Computed values

r2SCAN on HSE06 geometries gives a tantalum atom occupying a gallium lattice site in hexagonal GaN (charge +1, spin 1/2, about Cs symmetry, nucleus: Ga with 4 N at 1.92 to 1.96 Å, 3.27 Å from the atom with the most spin, mean of 2 alike) a ⁶⁹Ga quadrupolar coupling constant C_Q of 11.5 MHz and a net spin within the atom's Voronoi cell of 0.016 electrons.